First-principles data

Si_3≡C• defect near the interface of SiO2 on the polar faces of 4H-SiC, 0.8 Å into the 4H-SiC from interface 2, the C face, (000-1), of 4H-SiC against SiO2, total charge 0, reaction: C-H → bare C + H on a nearby anion by HSE06 (remark: one path at one site in one model; this method missed its lab check) -> forward barrier 2.62 eV
SiO2 on Si0.75Ge0.25(110) strained to Si, Si dangling bond (backed by three Si, a centre of the Pb family) near the interface, 0.9 Å into the Si0.75Ge0.25 from interface 1, total charge 0, reaction: Si-H → bare Si + H on a nearby anion by HISS (remark: one path at one site in one model; the same calculation in HSE06 missed its lab check) -> forward barrier 2.30 eV, reverse barrier 0.06 eV, reaction energy (final less initial state) 2.24 eV
V_O defect in the interface region of Al2O3 on GaN(0001), 2.9 Å into the amorphous Al2O3 from interface 2, the N face, (000-1), of GaN against Al2O3, total charge +1, reaction: H in the O vacancy → the vacancy + H on a nearby anion by r2SCAN (remark: one path at one site in one model; not checked against measurements) -> forward barrier 2.37 eV
missing O atom near the interface of amorphous La2O3 with amorphous SiO2, 5.9 Å into the amorphous SiO2 from interface 1, total charge 0, reaction: Si-Si + H2 → Si-H + H-Si by r2SCAN (remark: one path at one site in one model; not checked against measurements) -> forward barrier 1.95 eV, reverse barrier 2.62 eV, reaction energy (final less initial state) -0.67 eV
In DB (neighbors: 2 P, 1 O) near the Al2O3/InP(001) interface (In-terminated InP), 0.5 Å into the InP from interface 1, the upper cation-terminated (001) face of InP against Al2O3, total charge 0, reaction: In• + HCl → In-Cl + H by HISS (remark: one path at one site in one model; the released atom ends up bonded, not free; a higher saddle may be missing; not checked against measurements) -> forward barrier 0.78 eV
O_3≡Si• defect near the SiO2/Si(001) interface (model 4), 3.3 Å into the amorphous SiO2 from interface 1, total charge +1, reaction: Si-H + H on an anion → bare Si + H2 by HISS (remark: one path at one site in one model; the same calculation in HSE06 missed its lab check) -> forward barrier 1.14 eV, reverse barrier 0.32 eV, reaction energy (final less initial state) 0.83 eV
gallium dangling bond back-bonded to three nitrogen atoms near the interface of SiO2 on polar Al0.25Ga0.75N faces, 0.6 Å into the Al0.25Ga0.75N from interface 1, the metal face, (0001), of Al0.25Ga0.75N against SiO2, total charge 0, reaction: among the atoms of Ga• + NH3, a step that breaks N-H and forms Ga-H by HSE06 (remark: one path at one site in one model; a more direct path may be much lower; not checked against measurements) -> forward barrier 1.48 eV, reverse barrier 0.05 eV
regular Si-O bond near the interface of SiO2 on relaxed Si0.25Ge0.75(001), 0.4 Å into the Si0.25Ge0.75 from interface 1, total charge 0, reaction: Si-O + H2 → Si-H + H-O by r2SCAN (remark: one path at one site in one model; not checked against measurements) -> forward barrier 2.21 eV
a Ge dangling bond (backed by two Si and one Ge) near the interface of SiO2 on relaxed Si0.5Ge0.5(001), 0.5 Å into the Si0.5Ge0.5 from interface 2, total charge +1, reaction: Ge-H + H in a bond of the channel → bare Ge + H2 by r2SCAN (remark: one path at one site in one model; the reactants have a lower arrangement; the same calculation in HSE06 missed its lab check) -> forward barrier 1.32 eV, reaction energy (final less initial state) 0.75 eV
non-defective Hf-O bond near the HfO2-on-Si(001) interface, 1.7 Å into the amorphous HfO2 from interface 1, the upper (001) face of Si against HfO2, total charge 0, reaction: Hf-O + NH3 → Hf-NH2 + H-O by HSE06 (remark: one path at one site in one model; the bonds that change differ from those named; not checked against measurements) -> forward barrier 1.51 eV, reverse barrier 0.43 eV, reaction energy (final less initial state) 1.08 eV
oxygen vacancy near the GeO2/Ge(001) interface, 5.1 Å into the amorphous GeO2 from interface 2, total charge 0, reaction: Ge-Ge + HF → Ge-F + H-Ge by r²SCAN+rVV10 (remark: one path at one site in one model; may include a change elsewhere in the stack; not checked against measurements) -> forward barrier 1.23 eV, reverse barrier 2.02 eV, reaction energy (final less initial state) -0.79 eV
oxygen vacancy near the Al2O3/Si(001) interface, 2.8 Å into the amorphous Al2O3 from interface 1, the upper (001) face of Si against Al2O3, total charge +1, reaction: H in the O vacancy → the vacancy + H on a nearby anion by HSE06 (remark: one path at one site in one model; not checked against measurements) -> forward barrier 3.26 eV, reverse barrier 0.82 eV, reaction energy (final less initial state) 2.44 eV
regular hafnium–oxygen bond near the interface of HfO2 on In-terminated InAs(001), 3.2 Å into the amorphous HfO2 from interface 1, the upper cation-terminated (001) face of InAs against HfO2, total charge 0, reaction: among the atoms of Hf-O + H2, a step that breaks In-O, In-O, O-Hf, O-Hf, Hf-O and H-H and forms In-O, In-H, O-Hf, O-H, O-Hf, Hf-O and Hf-O by HSE06 (remark: one path at one site in one model; a more direct path may be much lower; not checked against measurements) -> forward barrier 0.85 eV, reverse barrier 0.54 eV
As dangling-bond centre with one As, one Ga and one In neighbour near the interface of Al2O3 and As-terminated In0.5Ga0.5As(001), 1.4 Å into the In0.5Ga0.5As from interface 2, the lower As-terminated (001) face of In0.5Ga0.5As against Al2O3, total charge 0, reaction: As-H + H2O → As-OH + H2 by HSE06 (remark: one path at one site in one model; an end point may not be fully relaxed; may include a change elsewhere in the stack; more than one step, with one saddle converged; the path dips below its start; not checked against measurements) -> forward barrier 1.86 eV
O dangling bond (backed by two Al) near the interface of amorphous Al2O3 on monolayer WSe2, 1.3 Å into the amorphous Al2O3 from interface 1, total charge 0, reaction: O-H → bare O + H on a nearby anion by r²SCAN+rVV10 (remark: one path at one site in one model; may include a change elsewhere in the stack; not checked against measurements) -> forward barrier 0.57 eV, reverse barrier 0.49 eV, reaction energy (final less initial state) 0.08 eV
O vacancy near the amorphous SiO2/β-Ga2O3(-201) interface, 5.1 Å into the amorphous SiO2 from interface 1, total charge 0, reaction: Si-Si + H2O → Si-OH + H-Si by HISS (remark: one path at one site in one model; an end point may not be fully relaxed; not checked against measurements) -> forward barrier 1.44 eV, reverse barrier 2.85 eV, reaction energy (final less initial state) -1.41 eV